crystal, case, theory, remark, zero-point shift in the energy of the molecular precursor state at the bond (free gas and empty glass as reference) [eV], ZPE of the transition state minus that of the free gas and the empty glass [eV], zero-point vibrational energy correction to the reaction energy (isolated molecule and bare glass as reactants) [eV]
glassy GeS2, "reaction S-S + NH3 → S-NH2 + H-S of one molecule with one S-S bond, at one 2.05 Å bond picked for a low transition state and for a low product, with the attacked S bonded to 1 S and 1 Ge, and the leaving S to 1 S and 1 Ge at an angle of 104° to the bond", r²SCAN+rVV10, a learned potential made the glass; other bonds change too, 0.13, 0.02, 0.03